Calculated properties

reactant complex of the gas-phase abstraction Ru(cymene)(chd) + CH3 → Ru(cyclo[C(CH(CH2)(CH3))CHCHC(CH3)CHCH])(chd) + CH4, doublet; chd: 1,3-cyclohexadiene, cymene: p-cymene by PW6B95-D3(BJ)//ωB97X-D3(BJ) (remark: not checked against measurements) → H − H(separated reactants) at 298 K -6.2 kJ/mol
the reactant complex of the gas-phase protolysis InCl2F + HCl → InCl3 + HF, singlet by r²SCAN-D4//ωB97X-D3(BJ) (remark: not checked against measurements) → H − H(separated reactants) at 298 K -48.7 kJ/mol
the product complex of the gas-phase protolysis Rh(MeCp)(chd) + PH3 → Rh(PH2)(chd) + MeCpH, singlet; MeCpH: 1-methylcyclopentadiene, chd: 1,3-cyclohexadiene by PW6B95-D3(BJ)//ωB97X-D3(BJ) (remark: not checked against measurements) → H − H(separated reactants) at 298 K 41.8 kJ/mol
product complex of the gas-phase protolysis Ni(EtCp)2 + HI → Ni(EtCp)I + EtCpH, triplet; EtCpH: 1-ethylcyclopentadiene by PW6B95-D3(BJ)//ωB97X-D3(BJ) (remark: not checked against measurements) → H − H(separated reactants) at 298 K -50.9 kJ/mol
gas-phase ReCl$_{5}$···SiH$_{2}$I$_{2}$ adduct formed prior to ligand exchange to ReCl$_{4}$I and SiH$_{2}$ClI, triplet spin state by r²SCAN-D4//ωB97X-D3(BJ) (ωB97X-V for some structures) (remark: not checked against measurements; strong spin-orbit coupling is left out) → H − H(separated reactants) at 298 K -12.2 kJ/mol
RhCl(PF3)2·(CH3)2NNH2 adduct preceding gas-phase protolysis to Rh(CH3N(CH3)NH)(PF3)2 and HCl, 2S+1 = 1 by ωB97M-V//ωB97X-D3(BJ) (remark: not checked against measurements) → H − H(separated reactants) at 298 K -161.7 kJ/mol
the reactant complex of the gas-phase protolysis GeCl3OH + H2O → GeCl2(OH)2 + HCl, singlet by r²SCAN-D4//ωB97X-D3(BJ) (remark: not checked against measurements) → H − H(separated reactants) at 298 K -30.9 kJ/mol
product complex of the gas-phase ligand exchange MoO2(acac)2 + Zn(C2H5)2 → MoO2(C2H5)(acac) + Zn(C2H5)(acac), singlet; acac: acetylacetonate by PBE0-D3(BJ)//ωB97X-D3(BJ) (remark: not checked against measurements) → H − H(separated reactants) at 298 K -101.9 kJ/mol
intermediate of the gas-phase reaction Hf(CH3O)3Cp + Si(OH)3(Si(OH)3) → Hf(Si(OH)3)(CH3O)2Cp + Si(OH)3(OCH3), singlet, whose only reacting bonds are the old Hf-O and the new Si-O; second reactant: a molecular model of an oxygen vacancy, which is an Si-Si bond; surface modeled: silica by PBE0-D3(BJ)//ωB97X-D3(BJ) (remark: not checked against measurements) → H − H(separated reactants) at 298 K -22.6 kJ/mol
product complex of the gas-phase protolysis Ru(C2H5)Cp(CO)2 + PH3 → Ru(C2H5)(PH2)(CO)2 + CpH, spin-zero state by ωB97M-V//ωB97X-D3(BJ) (remark: not checked against measurements) → H − H(separated reactants) at 298 K 83.6 kJ/mol
gas-phase YCl$_{3}$···SiH$_{2}$I$_{2}$ adduct formed prior to ligand exchange to YCl$_{2}$I and SiH$_{2}$ClI, spin-zero state by PBE0-D3(BJ)//ωB97X-D3(BJ) (remark: not checked against measurements) → H − H(separated reactants) at 298 K -68.1 kJ/mol
exit-channel complex of the gas-phase RuCl4 + AlI3 → RuCl3I + AlClI2 ligand exchange, 2S+1 = 1 by ωB97M-V//ωB97X-D3(BJ) (remark: not checked against measurements; a ground state's spin is unsure; spin-contaminated) → H − H(separated reactants) at 298 K -124.7 kJ/mol
reactant complex of the gas-phase oxidative addition IrCp(CO) + HBr → IrHCpBr(CO), triplet spin state by PBE0-D3(BJ)//ωB97X-D3(BJ) (remark: not checked against measurements; strong spin-orbit coupling is left out) → H − H(separated reactants) at 298 K -40.2 kJ/mol
reactant complex of the gas-phase reaction Mo(MeCp)(CO)(NO) + Si(OH)(CH3)(OSiH3)2 → MoH(OSi(CH3)(OSiH3)2)(MeCp)(CO)(NO), singlet; second reactant: a molecular model of a silanol beside a methyl; surface modeled: a low-k organosilicate by PBE0-D3(BJ)//ωB97X-D3(BJ) (remark: not checked against measurements) → H − H(separated reactants) at 298 K -181.2 kJ/mol
gas-phase adduct of RhF$_{6}$ with HCOOH preceding protonolysis to Rh(HCOO)F$_{5}$ and HF, spin multiplicity 4 by PBE0-D3(BJ)//ωB97X-D3(BJ) (remark: not checked against measurements) → H − H(separated reactants) at 298 K -70.2 kJ/mol
reactant complex of the gas-phase ligand exchange Rh(EtCp)(cod) + Al(CH3)3 → Rh(CH3)(cod) + Al(EtCp)(CH3)2, singlet; cod: 1,5-cyclooctadiene by PBE0-D3(BJ)//ωB97X-D3(BJ) (remark: not checked against measurements) → H − H(separated reactants) at 298 K -42.7 kJ/mol